Computed values

compound	space group	case	functional	result
SnSi<sub>7</sub> (tin silicide)	P-4m2	ε<sub>biax</sub> = -1% in the (001) plane	r²SCAN	energy difference ΔE with respect to the unstrained lattice 2.256 meV/atom; mean in-plane stress (negative in compression) -1.686 GPa
Zn<sub>3</sub>Hg<sub>2</sub>S<sub>2</sub>Te<sub>3</sub>	R3m	under +4.5% shear between [1-100] and [11-20]	Stillinger-Weber (force field)	energy difference ΔE with respect to the unstrained lattice 4.059 meV/atom; τ 1.104 GPa
Sn<sub>2</sub>Pb<sub>3</sub>S<sub>4</sub>Se	R3m	ε<sub>biax</sub> = -0.8% in the (0001) plane	PBEsol	energy difference ΔE with respect to the unstrained lattice 0.818 meV/atom; mean in-plane stress (negative in compression) -0.642 GPa
Hf2SnSe6	P-3m1	+1.5% biaxial strain in the (0001) plane, other dimensions held	LDA	energy difference ΔE with respect to the unstrained lattice 4.875 meV/atom; mean in-plane stress (negative in compression) 2.121 GPa
intermetallic Hf<sub>2</sub>CrMn<sub>3</sub>	R-3m	+1.5% strain along the [1-100] axis, no transverse cell relaxation	MACE-MPA-0 (machine-learned potential)	energy difference ΔE with respect to the unstrained lattice 2.893 meV/atom; applied uniaxial stress (σ > 0 for tension) 4.247 GPa
Ga<sub>2</sub>In<sub>3</sub>P<sub>4</sub>Sb	R3m	ε<sub>biax</sub> = +1.6% in the (0001) plane	LDA	energy difference ΔE with respect to the unstrained lattice 5.244 meV/atom; mean in-plane stress (negative in compression) 2.072 GPa
Pb<sub>2</sub>CdI<sub>6</sub> (lead cadmium iodide)	P-31m	ε<sub>biax</sub> = -2.25% in the (0001) plane	PET-OMAD-S+D3(BJ) (machine-learned potential)	energy difference ΔE with respect to the unstrained lattice 3.672 meV/atom; mean in-plane stress (negative in compression) -0.733 GPa
BaAsF	Cmcm	+2% biaxial strain in the (001) plane	SG4	energy difference ΔE with respect to the unstrained lattice 5.008 meV/atom; mean in-plane stress (negative in compression) 1.883 GPa